Simulation summary

Q: What does r2SCAN give for an O atom (bonded to 2 In, 1 Ga and 1 Zn at 1.84 to 2.20 Å) in a-InGaZnO (In:Ga:Zn = 2:1:3) (pristine, quenched model 3) (remark: such values missed their lab check; a learned potential made the glass)?
A: The oxygen-17 quadrupolar coupling C_Q is -1.70 MHz and the electric-field-gradient (EFG) asymmetry η is 0.48.

Task: estimate the RPBE result for a germanium dangling bond with three silicon neighbors near the interface between SiO2 and relaxed Si0.75Ge0.25(001) (0.5 Å into the Si0.75Ge0.25 from interface 2, total charge 0, reaction: Ge-H → bare Ge + H in a nearby bond) (remark: one path at one site in one model; more than one step, with one saddle converged; the same calculation in HSE06 missed its lab check).
Answer: forward reaction barrier 2.00 eV

Task: estimate the r2SCAN result for nickel on the gallium sublattice at the Ga core of an undissociated 60° perfect dislocation in cubic GaAs (space group F-43m) (Burgers vector 1/2⟨110⟩, line along ⟨110⟩, glide plane (111), core structure: glide set, with a 5/7 ring and a single period, one defect per 16.0 Å of line) (remark: not checked against measurements; includes the potential of a charged line, which depends on the cell).
Answer: 0/-1 charge-state transition energy at the dislocation core, referenced to the bulk valence band edge 0.49 eV

Task: estimate the harmonic transition-state theory on r2SCAN+rVV10//rev-vdW-DF2 result for Ir(cyclohexa-1,3-diene)_ads + O_ads → Ir_ads + cyclo[CH(O)CHCH2CH2CHCH]_ads on the (100) facet of iridium (chd: 1,3-cyclohexadiene) (remark: the same calculation in rev-vdW-DF2 missed its lab check on barriers; the saddle is only one stage's, and another may be higher; DFT didn't follow the whole path).
Answer: log10(kf/s⁻¹) at 200 °C, per site at unit coverages -11.8, log10(kf/s⁻¹) at 300 °C, per site at unit coverages -7.7, log10(kf/s⁻¹) at 400 °C, per site at unit coverages -4.8 and base-10 logarithm of the per-site reverse rate constant in s⁻¹ at 300 °C and unit coverages -3.2

Q: What does r2SCAN molecular dynamics give for one impact of a neutral 25 eV Ar atom on Br/Si(100)-(2×1) (two Br per dimer, one on each atom) (incident normally, aimed 0.1 Å from the middle of the widest space between the top atoms, path passing Si 1.2 Å below the top at 1.90 Å and Si 2.5 Å below the top at 0.15 Å, slab at 0 K) (remark: one trajectory, not a mean)?
A: The distance of closest approach between the projectile and any Br atom is 2.61 Å, the distance of closest approach between the projectile and any Si atom is 1.62 Å, the max. recoil energy (target Si atoms) is 11.69 eV and the max. recoil energy (target Br atoms) is 0.16 eV.

Task: estimate the r2SCAN+rVV10 result for a Cl atom (bonded to Ti, and to Zr of the surface; one of 3 alike) of intact adsorbed TiCl4 on pristine (-111) facet of m-ZrO2 (adsorbed at a surface density of 0.75 × 10¹⁴ per cm²).
Answer: r(Cl-Ti) 2.38 Å, length of the Cl-Zr bond to the substrate 2.77 Å and height z (z = 0 at the top heavy atom of the adsorbate-free surface) 1.8 Å

Task: estimate the r2SCAN result for manganese on Al sites in the NiAl(110) / Si-terminated 3C-SiC(111) coincidence interface (solute occupying an Al site 3.1 Å from the interface plane, one per 1.16 nm², surface cells matched 10:14, rotated by 10.9°, SiC strained 1.4% and -0.6%) (remark: not checked against measurements; an idealized interface, with no sites tried inside the SiC).
Answer: solute segregation energy, referenced to a substitutional site in bulk NiAl (negative values favour segregation) -0.14 eV

Q: What does TASK on r2SCAN geometries give for cubic SrTiO3 (Pm-3m) with Ge on 6.25% of the Ti sites (1.0×10²¹ cm⁻³) (periodic array of neutral dopants, at the undoped r2SCAN lattice, no spin-orbit coupling) (remark: not checked against measurements)?
A: The M_rms·V_cell for dopant scattering of electrons (q = 0.80 Å⁻¹, states 0.09 eV from Ec) is 77 eV Å³.

Task: estimate the r2SCAN+rVV10 result for the band of the bend of OH bonded to Si and Zn (one mode per cell) at the reacting site after the step Zn-O-H* + Hf(NMe2)4 → Zn-O-Hf(NMe2)3* + HNMe2 (earlier: ZnMe2 binds at O-H and loses Me as CH4, then H2O replaces the grafted group's Me with OH, releasing CH4) on hydroxylated (101) face of α-cristobalite SiO2 with 4.9 OH nm⁻² present as single silanols (1.6 nm² supercell) (remark: such values missed their lab check in r2SCAN+rVV10; the product may have lower forms).
Answer: harm. freq. 1054 1/cm and harmonic band position after H → D exchange 803 1/cm

Task: estimate the LAK with a full core hole on r2SCAN geometries result for an O atom (neighbours Ga at 1.91 Å (which has 4 O), Ga at 1.95 Å (4 O), In at 2.15 Å (5 O); 1.7 Å from the defect) at an O vacancy (charge +2; the missing O was bonded to 1 In and 2 Ga; nearest metals Ga at 1.8 Å, In at 2.1 Å, Ga at 2.6 Å, Ga at 3.2 Å and In at 3.3 Å) in amorphous In-Ga oxide (In:Ga = 1:2) (1 eV broadening, energy scale calibrated to ZnO's measured peak) (remark: such values missed their lab check; a learned potential made the glass; includes a lasting rearrangement of the glass).
Answer: O K-edge onset energy (σ = 0.25 Mb) 532.03 eV, spectral centroid Ec of the oxygen K-edge absorption in the range 528 to 548 eV 538.40 eV, E_peak (O K-edge XAS, peak 1 of 3) 533.2 eV, O K-edge XAS peak position (peak 2 of 3) 537.0 eV and hν at O K-edge XAS peak 3 of 3 543.2 eV

Q: What does DD-r2SCAN give for the vacancy–F complex (V_Si–F_i) in 4H-SiC (space group P6_3mc) (quasi-cubic Si site, spin moment 1 μB in charge state -2 and 0 μB in charge state -3) (remark: such values missed their lab check)?
A: The energy released on relaxing charge state -2 from the equilibrium geometry of charge state -3 to its own is 0.44 eV, the S (q = -2, from the q = -3 geometry) is 8.4, the ħΩ (charge -2, -2/-3 configuration coordinate) is 46 meV, the energy released on relaxing charge state -3 from the equilibrium geometry of charge state -2 to its own is 0.47 eV, the S (q = -3, from the q = -2 geometry) is 8.9 and the ħΩ (charge -3, -2/-3 configuration coordinate) is 47 meV.

Q: What does HSE06 give for Al on Y's site next to Hf on Y's site in cubic Y2O3 (space group Ia-3) (charge 0, spin 1/2, on the Y site with 6 O at a mean 2.28 Å and the Y site with 6 O at a mean 2.28 Å, about C1 symmetry, nucleus: Al with 4 O at 1.81 to 1.88 Å, part of the defect, 3.37 Å from the atom with the most spin) (remark: the isotropic part lacks core polarization)?
A: The isotropic hyperfine parameter a for ²⁷Al is 14.4 MHz and the ²⁷Al dipolar hyperfine coupling b (A∥ = a_iso + 2b) is 0.39 MHz.

Task: estimate the r2SCAN ΔSCF on HSE06 geometries result for a Hf atom (bonded to 7 O at 1.96 to 2.43 Å; 1.9 Å from the defect's centre; 4.8 Å into the amorphous HfO2 from the interface) at an O vacancy (charge +2; 3.7 Å into the amorphous HfO2 from the interface) in a stack of a-HfO2 on a-InGaZn4O7 (remark: atoms' shifts narrowly missed their lab check; one small model of the interface; includes a wider rearrangement of the stack; atoms move off their sites; the defect has rebonded away from its first site; the frozen core made Hf's shifts 21% too large in test molecules).
Answer: Hf 4f binding energy shift relative to the average inside the defect-free amorphous HfO2 0.56 eV

Task: estimate the RPBE//rev-vdW-DF2 result for the reaction CH3CHCH3* → CH3CCH3* + H* on Al-terminated Ni2Al3(10-11) (remark: not checked against measurements).
Answer: reaction energy at infinite separation of the adsorbed species 0.12 eV

Task: estimate the LAK on r2SCAN geometries result for an O atom (bonded to 5 Zn; to 4 Zn without the defect; 2.98 Å from the defect) at an O vacancy (charge +2; the missing O was bonded to 4 Zn; nearest metals Zn at 2.1 Å, Zn at 2.4 Å, Zn at 2.5 Å, Zn at 3.1 Å and Zn at 3.2 Å) in amorphous indium zinc oxide with an atomic In:Zn ratio of 1:5 (remark: such values missed their lab check; a learned potential made the glass; includes a lasting rearrangement of the glass).
Answer: oxygen-17 quadrupolar coupling C_Q -1.23 MHz

Q: What does RPBE//r2SCAN+rVV10 give for the reaction O-Ti(NMe2)3* + O3 → O-Ti(NMe2)2(NMeCH2-OOOH)* (oxidant's insertion; following O-H* + Ti(NMe2)4 → O-Ti(NMe2)3* + HNMe2; the grafted Ti is bonded to one O of the surface) on hydroxylated anatase TiO2(001) (4.7 terminal OH nm⁻²) (surface cell area 1.28 nm²) (remark: not checked against measurements; an electron probably moves on adsorption; one determinant describes ozone poorly; the starting surface has a lower form; the surface has already gained unpaired spins)?
A: The Ea,fwd, largest local-minimum-to-saddle rise is 0.10 eV and the overall energy barrier (largest rise from any state to a later one) is 0.48 eV.

Q: What does rev-vdW-DF2 give for an ordered monolayer of the thiol C12H26S (R-SH → RS* + H*, R = dodecyl, H* on a surface anion) on bare tetragonal SrTiO3(001), SrO-ended (3.3 × 10¹⁴ molecules/cm², 1 per cell) (remark: this kind of calculation missed its lab check; such changes were mostly too negative)?
A: The ΔWF upon coating (vacuum-level offset, band bending not included) is 2.40 eV.

Task: estimate the PBEsol result for H diffusion along the (20-21)[1-210] symmetric tilt grain boundary in hcp Ru (remark: the same calculation in r2SCAN missed its lab check).
Answer: Arrhenius activation energy for diffusion along [1-210], including any point-defect formation term 0.10 eV, Arrhenius activation energy for diffusion along [10-1-4], including any point-defect formation term 0.95 eV, minimum activation energy over directions, referenced to bulk diffusion -0.48 eV and Qgb,min − Q_bulk + E_seg -0.75 eV

Q: What does PBEsol on rescaled r2SCAN geometries give for a single F atom inserted into amorphous TaC (in one cell, at the highest saddle of the easiest endless path, with nearby atoms Ta 2.13, Ta 2.16, C 2.27, Ta 2.27, C 2.32, Ta 2.34, Ta 2.67 Å away, without zero-point energy) (remark: not checked against measurements; for H in metallic glasses such barriers are mostly above the measured ones; a learned potential made the glass)?
A: The activation energy for permeation per atom relative to F2 gas is -0.75 eV.

Task: estimate the r2SCAN with HSE06 band edges result for Mn incorporated on the Mg sublattice in rutile MgF2 (remark: this method missed its lab check).
Answer: max. stable charge state q 2 e and lowest value of q among the stable charge states 0.00 e

Q: What does LAK on r2SCAN geometries give for an O atom (bonded to 3 Ga; to 1 In and 2 Ga without the defect; 3.33 Å from the defect) at an O vacancy (charge +2; the missing O was bonded to 1 In and 2 Ga; nearest metals Ga at 2.1 Å, Ga at 2.3 Å, In at 2.4 Å, Ga at 3.1 Å and Ga at 3.2 Å) in amorphous In-Ga oxide (In:Ga = 1:5) (remark: such values missed their lab check; a learned potential made the glass; includes a lasting rearrangement of the glass)?
A: The oxygen-17 quadrupolar coupling C_Q is 3.80 MHz.

Task: estimate the HSE06 on r2SCAN geometries result for V-doped β-Ga2O3 (C2/m, 4.17% of Ga sites substituted, 1.6×10²¹ cm⁻³) (dopants: neutral and periodic, site neighbors: 6 O, lattice: undoped r2SCAN, site symmetry: m, SOC: off) (remark: not checked against measurements; other states lie between the host-like edges).
Answer: theoretical doping-induced band gap change between the host-like band edges 0.124 eV and theoretical eigenvalue gap between occupied and empty bands of the doped system on the k-mesh used 2.586 eV

Task: estimate the HSE06+D3(BJ) result for a regular Sn-Al bond with added 2 F near the interface of amorphous Al2O3 on SnO(001) (depth in SnO = 0.7 Å, relative to interface 1) (remark: one site in one model; shallow levels aren't counted).
Answer: stable charge from the valence band maximum to the conduction band minimum of SnO 0.00 e

Q: What does optB88-vdW//rev-vdW-DF2 give for the reaction SiBr3Cl* → SiBr3* + Cl* on Si-terminated HfSi(210) (axes b < c < a) (remark: the same calculation in rev-vdW-DF2 missed its lab check; the path may rise further; only an estimate, as no saddle converged; further bonds break past the saddle)?
A: The intrinsic activation energy of the surface step, from the adsorbed reactant is 0.00 eV and the ETS − E(gas-phase reactant) is -0.96 eV.

Q: What does HISS give for F incorporated on the O sublattice in tetragonal ZrSiO4 (space group I4_1/amd) (μ_tot(q = +1) = 0 μB, μ_tot(q = 0) = 1 μB) (remark: one charge is never the lowest (negative U); such values missed their lab check)?
A: The energy released on relaxing charge state +1 from the equilibrium geometry of charge state 0 to its own is 1.11 eV, the S (q = +1, from the q = 0 geometry) is 20, the ħΩ (charge +1, +1/0 configuration coordinate) is 48 meV, the energy released on relaxing charge state 0 from the equilibrium geometry of charge state +1 to its own is 1.05 eV, the S (q = 0, from the q = +1 geometry) is 19 and the ħΩ (charge 0, +1/0 configuration coordinate) is 47 meV.

Task: estimate the HSE06 result for W on Ga's site with added H near the interface of amorphous SiO2 on amorphous InGaZnO4 (model 2) (6.8 Å into the amorphous InGaZnO4 from interface 1) (remark: one site in one model; includes a wider rearrangement of the stack; an unsure charge correction; not checked against measurements).
Answer: energy gain on capture of a free H atom (positive if bound), Fermi level at the a-InGaZnO4 valence band maximum 5.29 eV, E_bind of H (isolated-atom reference, positive = stable against loss of the atom), EF at mid-gap of amorphous InGaZnO4 3.98 eV and Eb(H) at EF = EC of a-InGaZnO4 (vs. free H atom, Eb > 0 means bound) 2.66 eV

Q: What does r2SCAN give for Zr substituting for Hf at the (-111) twin boundary in monoclinic HfO2 (replacing Hf 0.8 Å from the boundary plane, charge state of 0, 1.32 nm² of boundary per solute) (remark: not checked against measurements)?
A: The solute segregation energy, referenced to a substitutional site in bulk HfO2 (negative values favour segregation) is -0.05 eV.

Task: estimate the RPBE on rescaled r2SCAN geometries result for an unsupported 1.3-nm-thick nanosheet with (110) faces, made of cubic ScAl3 (space group Pm-3m) (9 atomic layers thick, Al-terminated top and bottom, top side covered with 4.2 ordered N adatoms per nm², current in the [1-10] direction at 300 K) (remark: not checked against measurements).
Answer: ballistic conductance per unit width 5.12 G₀/nm, conductance per unit cross-section in the ballistic limit 0.302 ×10¹⁵ S/m², Sharvin conductance per unit area relative to the bulk value 0.537, conductivity normalised by its bulk value at the same constant τ 0.250 and G_bal/G_bal,clean along the same crystal direction 0.706

Task: estimate the r2SCAN result for an Al vacancy in the near-interface region of SiO2 on polar-face Al0.25Ga0.75N (3.9 Å deep in Al0.25Ga0.75N from interface 2, the N-polar (000-1) face of Al0.25Ga0.75N in contact with SiO2, 4-fold N coordinated) (remark: one site in one model; one charge is only metastable; the defect moves or rebonds away from this site; not converged with the cell's size; the same calculation in HSE06 missed its lab check).
Answer: Et − Ev (+4/+3), Al0.25Ga0.75N -0.54 eV

Task: estimate the optB88-vdW//rev-vdW-DF2 result for c-[CCH2CH2CHCCHCH2CH]* + O* → c-[CCHCH2CHCCHCH2CH]* + OH* on Pt(111) (remark: not checked against measurements).
Answer: reaction energy at infinite separation of the adsorbed species 0.02 eV

Task: estimate the r2SCAN with a full core hole result for an O atom (neighbours Ga at 1.79 Å (which has 4 O), Zn at 1.93 Å (4 O), Zn at 1.97 Å (4 O)) in amorphous gallium zinc oxide with an atomic Ga:Zn ratio of 1:2 (quenched structure 3, no defects, broadening of 1 eV, energy axis shifted so the ZnO peak matches experiment) (remark: not checked against measurements; a learned potential made the glass).
Answer: maximum cross-section σ_max of the 1st of 2 O K-edge absorption peaks 1.04 Mb and O K-edge XAS peak cross-section (peak 2 of 2) 1.08 Mb

Task: estimate the PBEsol result for an isolated Co adatom on 2 ML of pseudomorphic W on Mo(110) (remark: the same calculation in r2SCAN+rVV10 missed its lab check on metal adatoms; functionals disagree on its spin; the added element's arrangement is assumed).
Answer: E_ads (vs. isolated atom, negative = bound) -5.418 eV